Meep, on r2SCAN+rVV10 run on tetragonal Ga1 Pt2 Zn1 (#123) finished: photomask dense-line image contrast = 97.2 %, mask's best-focus shift between two pitches = 5.5 nm
Meep, on r2SCAN+rVV10 run on Cu5Ge3 (P63/mcm) finished: photomask dense-line image contrast = 92.6 %, mask's best-focus shift between two pitches = 12.1 nm
Meep, on r2SCAN run on dhcp Pr (P63/mmc) finished: photomask dense-line image contrast = 95.5 %, mask's best-focus shift between two pitches = 19.3 nm
Meep, on r2SCAN+rVV10 run on cubic Ag1 Sb1 Y1 (#216) finished: photomask dense-line image contrast = 93.2 %, mask's best-focus shift between two pitches = 12.5 nm
Meep, on r2SCAN run on hexagonal Dy1 In4 Pt4 (#194) finished: photomask dense-line image contrast = 95.1 %, mask's best-focus shift between two pitches = 7.3 nm
Meep, on r2SCAN with the gap of HSE06 run on tetragonal Ca1 Co1 N1 (#131) finished: photomask dense-line image contrast = 97.7 %, mask's best-focus shift between two pitches = 7.2 nm
Meep, on r2SCAN run on hexagonal Mn1 Nb1 Si1 (#189) finished: photomask dense-line image contrast = 96.2 %, mask's best-focus shift between two pitches = 6.1 nm
Meep, on r2SCAN run on MgAg4In (C2/m) finished: photomask dense-line image contrast = 95.7 %, mask's best-focus shift between two pitches = 14.9 nm